DFT results

With HSE06 hybrid DFT, we obtain for the CuPtLa3 (010) surface (space group No. 12) (4.0 Å film) an electronic density of states near the Fermi level (within about 0.2 eV) of 1.116 states/eV per atom.
Calculations on the RuY2Ca (110) surface (space group No. 123) (4.8 Å film) with r2SCAN+rVV10 yield an electronic density of states near the Fermi level (within about 0.2 eV) of 1.006 states/eV per atom.
With DFT (PBEsol), we obtain for the Zn3YMg3 (0001) surface (space group No. 176) (11.4 Å film) an electronic density of states near the Fermi level (within about 0.2 eV) of 0.637 states/eV per atom.
With DFT (PBEsol), we obtain for AuCaAs (space group No. 187) an electronic density of states near the Fermi level (within about 0.2 eV) of 0.294 states/eV per atom, an average Fermi velocity of 4.628 10⁵ m/s, a polycrystalline shear modulus in the Voigt-Reuss-Hill approximation of 27.75 GPa, an E_VRH of 73.30 GPa, an elastic stiffness constant C11 of 152.4 GPa and an elastic stiffness constant C12 of 95.53 GPa.
Calculations on the CrAuTe2 (11-20) surface (space group No. 166) (5.9 Å film) with r2SCAN meta-GGA yield an electronic density of states near the Fermi level (within about 0.2 eV) of 0.291 states/eV per atom, a near-EF spin polarization of 91.99 % and a largest local spin magnetic moment μ_spin of 3.582 μ_B.
Calculations on the nickel trialuminide (001) surface (space group No. 62) (12.0 Å film) with r2SCAN meta-GGA yield an electronic density of states near the Fermi level (within about 0.2 eV) of 0.301 states/eV per atom.
With TASK, we obtain for the InAu3Y3Mg2 (010) surface (space group No. 38) (6.5 Å film) an electronic density of states near the Fermi level (within about 0.2 eV) of 0.919 states/eV per atom.
With vdW-DF2, we obtain for a (100) film of Sc2Ni2In (about 7 Å thick (on the ordered crystal's own axes), with Pd for the outermost Ni) an electronic density of states near the Fermi level (within about 0.2 eV) of 0.827 states/eV per atom.
Calculations on the AgNiTi (110) surface (space group No. 107) (13.4 Å film) with HSE06 hybrid DFT yield an electronic density of states near the Fermi level (within about 0.2 eV) of 0.398 states/eV per atom.
Calculations on the Ni2PtFe3 (100) surface (space group No. 51) (7.3 Å film) with BEEF-vdW yield an electronic density of states near the Fermi level (within about 0.2 eV) of 0.969 states/eV per atom, a near-EF spin polarization of -69.32 % and a largest local spin magnetic moment μ_spin of 3.029 μ_B.
Calculations on the Ir5VNb4 (110) surface (space group No. 123) (8.0 Å film) with DFT (PBEsol) yield an electronic density of states near the Fermi level (within about 0.2 eV) of 1.124 states/eV per atom.
Calculations on Pt5Rh4 (space group No. 139) with DFT (PBEsol) yield an electronic density of states near the Fermi level (within about 0.2 eV) of 1.786 states/eV per atom, a polycrystalline shear modulus in the Voigt-Reuss-Hill approximation of 120.7 GPa, an E_VRH of 318.2 GPa, an elastic stiffness constant C11 of 462.4 GPa, an elastic stiffness constant C12 of 185.3 GPa and an elastic stiffness constant C13 of 229.6 GPa.